r2SCAN meta-GGA run on NdPd3S4 [Pm-3n] finished: rms displacement along one axis at 0 K (Nd) = 0.038 Å, rms displacement along one axis at 0 K (Pd) = 0.040 Å, rms displacement along one axis at 0 K (S) = 0.048 Å
r2SCAN meta-GGA run on magnesium orthogermanate (Mg2GeO4) [Imma] finished: rms displacement along one axis at 0 K (Mg) = 0.048 Å, rms displacement along one axis at 0 K (Ge) = 0.033 Å, rms displacement along one axis at 0 K (O) = 0.050 Å
r2SCAN+rVV10 run on Bi2Ge3Te6 [R3m] finished: rms displacement along one axis at 0 K (Bi) = 0.038 Å, rms displacement along one axis at 0 K (Ge) = 0.050 Å, rms displacement along one axis at 0 K (Te) = 0.042 Å
r2SCAN+U run on BaNi(SeO3)2 [C2/c] finished: rms displacement along one axis at 0 K (Ba) = 0.041 Å, rms displacement along one axis at 0 K (Ni) = 0.050 Å, rms displacement along one axis at 0 K (Se) = 0.041 Å, rms displacement along one axis at 0 K (O) = 0.066 Å
r2SCAN meta-GGA run on NiZr6Cl15 [Im-3m] finished: rms displacement along one axis at 0 K (Ni) = 0.040 Å, rms displacement along one axis at 0 K (Zr) = 0.040 Å, rms displacement along one axis at 0 K (Cl) = 0.060 Å
r2SCAN meta-GGA run on NiRhP [P4/nmm] finished: rms displacement along one axis at 0 K (Ni) = 0.039 Å, rms displacement along one axis at 0 K (Rh) = 0.036 Å, rms displacement along one axis at 0 K (P) = 0.044 Å
r2SCAN meta-GGA run on ZnBe3Te4 [P-43m] finished: rms displacement along one axis at 0 K (Zn) = 0.046 Å, rms displacement along one axis at 0 K (Be) = 0.071 Å, rms displacement along one axis at 0 K (Te) = 0.037 Å
r2SCAN meta-GGA run on chromium(III) carbodiimide (Cr2(CN2)3) [R-3c] finished: rms displacement along one axis at 0 K (Cr) = 0.038 Å, rms displacement along one axis at 0 K (C) = 0.055 Å, rms displacement along one axis at 0 K (N) = 0.058 Å
r2SCAN meta-GGA run on MgIn2P2 [P6_3/mmc] finished: rms displacement along one axis at 0 K (Mg) = 0.067 Å, rms displacement along one axis at 0 K (In) = 0.042 Å, rms displacement along one axis at 0 K (P) = 0.054 Å
r2SCAN meta-GGA run on NaEr(SO4)2 [P2_1/m] finished: rms displacement along one axis at 0 K (Na) = 0.073 Å, rms displacement along one axis at 0 K (Er) = 0.033 Å, rms displacement along one axis at 0 K (S) = 0.042 Å, rms displacement along one axis at 0 K (O) = 0.062 Å
r2SCAN meta-GGA run on samarium orthovanadate (SmVO4) [I4_1/amd] finished: rms displacement along one axis at 0 K (Sm) = 0.031 Å, rms displacement along one axis at 0 K (V) = 0.037 Å, rms displacement along one axis at 0 K (O) = 0.061 Å
r2SCAN meta-GGA run on Cu3NbTeSe3 [R3m] finished: rms displacement along one axis at 0 K (Cu) = 0.050 Å, rms displacement along one axis at 0 K (Nb) = 0.035 Å, rms displacement along one axis at 0 K (Te) = 0.039 Å, rms displacement along one axis at 0 K (Se) = 0.042 Å